Calculated properties

* InGaZnO4 in the amorphous phase, O atom (bonded to 1 In and 2 Ga; 3.84 Å from the defect) at interstitial H (charge -1; as a hydroxyl; nearest metals Zn at 2.4 Å, Zn at 2.5 Å, Ga at 2.5 Å, Ga at 2.5 Å and In at 2.8 Å): r²SCAN (remark: such values missed their lab check; a learned potential made the glass; metals trap two of the electrons, and in HSE06 such forms are almost never as stable as charge +1) NQCC C_Q for ¹⁷O 4.46 MHz, EFG asymmetry parameter η 0.45